DFT results

Ag1 Nb2 O6 (space group P-1) | DFT-PBEsol (remark: doubtful: a missing or small moment may come from starting with too little spin, or none) | reflectance at 589 nm: 20.73 % | refractive index at 589 nm: 2.572 | extinction coefficient at 589 nm: 0.469
HfCrAl6 (space group P4/mmm) | PBEsol+DMFT | largest lasting moment of a d shell in the paramagnet: 1.785 μB | largest instantaneous moment of a d shell: 2.565 μB
C18H22P2O4 (space group P-1) | DFT (LDA) (remark: doubtful: it includes the strain energy of another functional's geometry) | energy of formation: -0.30 eV per atom
As1 Ba1 O6 Rh1 (space group P-31c) | DFT-HSE06 | largest spin moment on one atom: 1.123 μB
Ag3 Ba2 Ni1 Si2 (space group P3m1), at 6 GPa | HSEsol+SOC | volume: 21.3 Å³ per atom
Hf2 Ir1 Si2 (space group C2/m) | MACE-MPA-0 (machine-learned potential) | shear modulus (Hill average): 87.02 GPa | Young's modulus (Hill average): 223.1 GPa | Poisson's ratio (Hill average): 0.282 | longitudinal speed of sound in a polycrystal: 4.856 km/s | transverse speed of sound in a polycrystal: 2.676 km/s | elastic Debye temperature: 348.4 K
C1 Ge5 Si4 (space group Imm2), at 2.5 GPa | GFN1-xTB (tight binding) | density of states within about 0.2 eV of the Fermi level: 0.082 states/eV per atom
Ba3 O9 Sr1 Ta2 (space group P-3m1) | MS1 | calculated smallest direct gap: 3.901 eV
Ta4Fe5Ge (space group P4/mmm) | DFT (LDA) | density of states within about 0.2 eV of the Fermi level: 0.793 states/eV per atom | spin polarisation near the Fermi level: 61.14 % | largest spin moment on one atom: 1.048 μB
Ag3 Ge1 Mg4 (space group R-3m) | DFT-r2SCAN | calculated band gap: 0.00 eV
C38H52N2Se2 (space group P-1) | r2SCAN+D4 | hole mass (harmonic mean over directions): 1.862 m_e
C13H12N2O2 (space group P-1) | DFT (LDA) (remark: doubtful) | mean electron mass: 7.73 electron masses
Y2FeC2 (space group C2/m), -1.5% biaxial strain in the (001) plane | DFT-r2SCAN | net moment: 0.23 μB per atom
Al3 As2 Sb1 (space group P-3m1), P3m1 order with 33% unlike pairs | DFT-HSE06 | density of states within about 0.4 eV of the Fermi level: 0.255 states/eV per atom
Ba1 Cu2 Pt3 (space group P6/mmm), -1.2% uniaxial strain along [0001] | DFT-r2SCAN | lattice constant a: 5.538 Å | lattice constant c: 4.055 Å | density: 13.10 g/cm³ | mean distance to the nearest neighbour: 2.685 Å | shortest distance from Ba to its first shell of neighbours: 3.198 Å | longest distance from Ba to its first shell of neighbours: 3.432 Å
Fe3 Pd1 Te8 (space group C2/m) | MS-B86bl | density of states within about 0.4 eV of the Fermi level: 0.514 states/eV per atom | spin polarisation near the Fermi level: -27.44 % | largest spin moment on one atom: 1.238 μB
Ti2S3Se (space group P3m1) | vdW-DF2 | volume: 22.0 Å³ per atom
ordered In0.875Ga0.125Sb0.625As0.375 (space group P3m1) | DFT-HSE06 | calculated band gap: 0.00 eV
C2N2 (space group Pbca) | PBEsol+D3(BJ) | calculated smallest direct gap: 4.813 eV
Ba1 Cl1 Sb1 Sr1 (space group R3m) | rev-vdW-DF2 | bulk modulus: 24 GPa
Cl6 Cs1 Hg1 In1 (space group P312) | DFT-PBEsol | elastic constant C33: 16.35 GPa | elastic constant C44: 6.05 GPa | Poisson's ratio (Hill average): 0.358 | longitudinal speed of sound in a polycrystal: 2.494 km/s | transverse speed of sound in a polycrystal: 1.172 km/s | elastic Debye temperature: 121.7 K
ordered BeSnP1.5Sb0.5 (space group C2) | DFT-PBEsol (remark: doubtful: the gap is so narrow that the bands may be inverted) | hole mass (harmonic mean over directions): 0.161 m_e
Hf3 N6 Ta1 Zr2 (space group P3m1) | DFT-PBEsol | energy of formation: -1.75 eV per atom
Mo4 Ta1 W5 (space group P4/mmm), -1.5% biaxial strain in the (001) plane | EAM (force field) | energy relative to the unstrained cell: 11.21 meV/atom | mean in-plane stress, positive in tension: -7.457 GPa